First-principles data

RPBE run on CoSi (P2₁3, cubic), cobalt-on-silicon-site plus silicon monovacancy pair (remark: not checked against measurements; uses lower magnetic states in which it wasn't relaxed) finished: complex binding energy (Si vacancy and Co on Si's site, positive = bound) = 0.10 eV
r2SCAN with half a core hole run on a-InGaZnO₄ (cooling rate 270 K/ps), O atom (of a hydroxyl; neighbours Zn at 1.98 Å (which has 4 O), Zn at 1.99 Å (5 O), In at 2.13 Å (5 O); H at 1.030 Å; 1.03 Å from the defect) at interstitial H (charge +1; as a hydroxyl; nearest metals Zn at 2.4 Å, Zn at 2.5 Å, Zn at 2.6 Å, Ga at 2.6 Å and In at 2.6 Å), 1 eV broadening, energies calibrated against the measured ZnO peak (remark: not checked against measurements; a learned potential made the glass) finished: O K-edge absorption intensity at the top of peak 1 of 2 (as a cross section) = 0.68 Mb, X-ray absorption cross-section σ at the 2nd of 2 O K-edge peaks = 1.66 Mb
r²SCAN run on B at the Σ5 (210)[001] symmetric tilt grain boundary in fcc Ir, interstitial, 1.21 solute atoms per nm² finished: nearest-neighbour B–Ir spacing (minimum) = 2.09 Å, QTAIM (Bader) atomic charge of the B solute = 0.35 e, solute-induced expansion normal to the boundary (relative to the clean boundary) = 0.07 Å
DD-PBE0 on HSE06 geometries run on monoclinic HfO₂, C_O, charge -1, spin 1/2, on the O site with 4 Hf at a mean 2.20 Å, about C1 symmetry, nucleus: C with 4 Hf at 2.15 to 2.27 Å, part of the defect and with the most spin (remark: this charge is never the stable one) finished: ¹³C Fermi contact term a = 21.8 MHz, ¹³C anisotropic hyperfine parameter b (A∥ = a + 2b) = 58.3 MHz, N↑ − N↓ in the atom's Voronoi cell = 0.691 electrons